First-principles data

| Compound | Symmetry | Case | Method | Remark | Electron work function [eV] |
|---|---|---|---|---|---|
| Mg6AuGa(100) surface | #139 | t_film = 12.3 Å | HSE06 | - | 3.82 |
| Mg2LaZn2Sn2 | - | (11-20) film, about 9 Å thick (on the ordered crystal's own axes) | PBEsol | - | 3.89 |
| ZrIrCuAl(110) surface | #216 | t_film = 4.4 Å | HSE06 | - | 3.77 |
| CaZn3Ge2(001) surface | #12 | t_film = 13.5 Å | r2SCAN | - | 2.96 |
| r-TiAl2(001) surface | - | t_film = 12.1 Å | PBEsol | - | 4.33 |
| ZrTiSb2(001) surface | #4 | t_film = 11.0 Å | r2SCAN | - | 3.94 |
| URuB4(010) surface | #65 | t_film = 9.3 Å | HSE06 | - | 3.30 |
| Zr3Fe | Cmcm | (100) surface, 6.5 Å film | r²SCAN+rVV10 | doubtful: the cells may be in different spin or electronic states, so their differences needn't come from the stated change | 3.40 |
| La2BiS | R-3m | (10-10) surface, 7.6 Å film | PBEsol | - | 2.97 |
| YPtAu2 | I4/mmm | (100) surface, 6.1 Å film | SOGGA | - | 4.45 |
| MnRh2Ga(110) surface | #225 | t_film = 6.3 Å | r²SCAN+rVV10 | - | 4.63 |
| Hf5C4N | - | (100) film, thickness ≈ 11 Å, indexed as {310} in the underlying cubic cell, Si substituted for the outermost C | r2SCAN | doubtful | 4.93 |